According to r²SCAN, a nanosheet of CuGaAsCl (on the lattice of CuScAsCl) (remark: doubtful) has a work function φ of 4.05 eV. According to PBE, a nanosheet of VHfS₂Se₂ (+1% biaxial strain in its plane) (remark: doubtful) has a work function φ of 5.65 eV. At the PBE level, a nanosheet of MoReS₄ (-1.6% biaxial strain in its plane) shows a work function φ of 4.51 eV. At the LDA level, a nanosheet of WMoTe₄ shows a work function φ of 4.79 eV.